Computed values

According to r²SCAN+rVV10, a shorted capacitor of wurtzite Al0.75Sc0.25N (0001) between Ti-ended TiB2(0001) electrodes (8 cation planes thick, ordered alloy with zigzag chains of the rarer cation, AlB2-type TiB2 strained to fit the film, abrupt single-domain model) (remark: not checked against measurements; the electrode is strained by up to 6.8%) has an out-of-plane electric field in the film (negative if it opposes the polarization) of 2.7 MV/cm.

At the PBEsol on r²SCAN+rVV10 geometries level, a parallel-plate capacitor of wurtzite-type AlN(0001) with both Cu(111) plates grounded (8 cation planes thick, fcc Cu strained to fit the film, abrupt single-domain model) (remark: not checked against measurements) shows an out-of-plane electric field in the film (negative if it opposes the polarization) of -2.1 MV/cm.

According to r²SCAN+rVV10, a shorted capacitor of tetragonal (P4mm) KNbO3 (001) between VO2-ended SrVO3(001) electrodes (17 cation planes thick, ending in KO, cubic perovskite SrVO3 strained to fit the film, abrupt single-domain model) (remark: not checked against measurements; sensitive to the k-mesh; sensitive to spin; carriers spilled into the film in r2SCAN+rVV10, so barriers and fields reflect a pinned band edge, not the interface) has an out-of-plane electric field in the film (negative if it opposes the polarization) of -0.7 MV/cm.

According to r²SCAN+rVV10, (0001)-oriented wurtzite Al0.67Sc0.33N between short-circuited titanium-terminated TiN(111) electrodes (8 cation planes thick, ordered alloy with zigzag chains of the rarer cation, rock-salt TiN strained to fit the film, abrupt single-domain model, with 1/3 N removed for each outermost cation at its top interface, polarized toward the top interface) (remark: not checked against measurements; the electrode is strained by up to 5.6%) has an out-of-plane electric field in the film (negative if it opposes the polarization) of -0.1 MV/cm.

According to RPBE on r²SCAN+rVV10 geometries, an MFM capacitor at V = 0 (film: Pca21 Hf0.5Zr0.5O2 (111), both electrodes: MoN (0001) with N termination) (6 cation planes thick, ordered alloy, NiAs-type MoN strained to fit the film, abrupt single-domain model, polarization counted from cubic fluorite) (remark: not checked against measurements; the electrode is strained by up to 5.4%; an electrode reconstructed) has an out-of-plane electric field in the film (negative if it opposes the polarization) of -1.6 MV/cm.

At the RPBE on r²SCAN+rVV10 geometries level, a shorted capacitor of wurtzite AlN (0001) between W(110) electrodes (6 cation planes thick, bcc W strained to fit the film, abrupt single-domain model) (remark: not checked against measurements; the film is so thin that its interfaces distort its middle) shows an out-of-plane electric field in the film (negative if it opposes the polarization) of 6.9 MV/cm.

According to RPBE on r²SCAN+rVV10 geometries, a shorted capacitor of polar (Pca21) Hf0.5Zr0.5O2 (001) between Ta-ended TaC(111) electrodes (8 cation planes thick, ordered alloy, rock-salt TaC strained to fit the film, abrupt single-domain model, polarization counted from cubic fluorite) (remark: not checked against measurements) has an out-of-plane electric field in the film (negative if it opposes the polarization) of 3.2 MV/cm.

At the PBEsol on r²SCAN+rVV10 geometries level, a (001)-oriented SrRuO3/P4mm-PbTiO3/SrRuO3 heterostructure with SrO-terminated electrodes under short-circuit boundary conditions (21 cation planes thick, ending in TiO2, cubic perovskite SrRuO3 strained to fit the film, abrupt single-domain model) (remark: not checked against measurements; sensitive to spin; carriers spilled into the film in r2SCAN+rVV10, so barriers and fields reflect a pinned band edge, not the interface) shows an out-of-plane electric field in the film (negative if it opposes the polarization) of -3.6 MV/cm.